| crystal | case | theory | remark | Fermi-contact hyperfine coupling a for silicon-29 [MHz] | ²⁹Si anisotropic HFCC A_aniso (A∥ = A_iso + 2A_aniso) [MHz] |
|---|---|---|---|---|---|
| diamond cubic silicon | H interstitial adjacent to substitutional Au, charge +1, spin 1/2, about C1 symmetry, nucleus: Si with 4 Si at 2.35 to 2.36 Å, 3.78 Å from the atom with the most spin | DD-PBE0 on HSE06 geometries | the isotropic part lacks core polarization | -13.3 | -4.19 |